First-principles data

According to r2SCAN+rVV10, MgZn3Se4 (Pmn21) has a shear modulus μ of 25 GPa and an elastic modulus of 65 GPa.
At the DFT (r2SCAN) level, Sc3CS2 (Immm) shows a shear modulus μ of 87 GPa and an elastic modulus of 210 GPa.
According to DFT (r2SCAN), KNaGeO3 (Pna2_1) has a shear modulus μ of 27 GPa and an elastic modulus of 68 GPa.
According to DFT (r2SCAN), WCu63 (Fm-3m) has a shear modulus μ of 57 GPa and an elastic modulus of 152 GPa.
According to DFT (r2SCAN), KPd5Sb3 (Cmcm) has a shear modulus μ of 27 GPa and an elastic modulus of 74 GPa.
At the DFT (r2SCAN) level, Ca5Cr3O12 (Pnma) shows a shear modulus μ of 34 GPa and an elastic modulus of 87 GPa.
According to r2SCAN+rVV10, half-Heusler LiMgP (F-43m) has a shear modulus μ of 47 GPa and an elastic modulus of 111 GPa.
At the DFT (r2SCAN) level, Cu3AsTe4 (I-42m) shows a shear modulus μ of 22 GPa and an elastic modulus of 58 GPa.